{"formula": "gas-phase abstraction Rh(EtCp)(chd) + H → Rh(cyclo[CH2CHCHCHCHCH])(EtCp) + H2", "case": "chd: 1,3-cyclohexadiene", "xc": "transition-state theory with Eckart tunneling on ωB97M-V//ωB97X-D3(BJ)", "remark": "not checked against measurements", "decadic logarithm of the reaction rate constant in cm³ per molecule per second at 100 °C in the high-pressure limit": -12.7, "decadic logarithm of the reaction rate constant in cm³ per molecule per second at 200 °C in the high-pressure limit": -12.3, "decadic logarithm of the reaction rate constant in cm³ per molecule per second at 300 °C in the high-pressure limit": -12.0, "decadic logarithm of the reaction rate constant in cm³ per molecule per second at 400 °C in the high-pressure limit": -11.8}
{"formula": "the gas-phase abstraction Rh(acac)(cod) + CH3 → Rh(CH3C(O)CHC(CH2)O)(cod) + CH4", "case": "acac: acetylacetonate, cod: 1,5-cyclooctadiene", "xc": "transition-state theory with Eckart tunneling on ωB97M-V//ωB97X-D3(BJ)", "remark": "not checked against measurements", "decadic logarithm of the reaction rate constant in cm³ per molecule per second at 100 °C in the high-pressure limit": -18.2, "decadic logarithm of the reaction rate constant in cm³ per molecule per second at 200 °C in the high-pressure limit": -17.3, "decadic logarithm of the reaction rate constant in cm³ per molecule per second at 300 °C in the high-pressure limit": -16.6, "decadic logarithm of the reaction rate constant in cm³ per molecule per second at 400 °C in the high-pressure limit": -16.0}